DFT results

When the In_Zr defect in Rb₂ZrCl₄Br₂ (C2/m) (on 1 of 4 sublattice sites) is calculated with MS-B86bl (remark: doubtful: it includes the strain energy of another functional's geometry), the substitutional energy is 5.84 eV. When a (110) slab of TiRh₈ (I4/mmm) (5.7 Å thick film) is calculated with HSE, the theoretical energy band gap is 0.00 eV.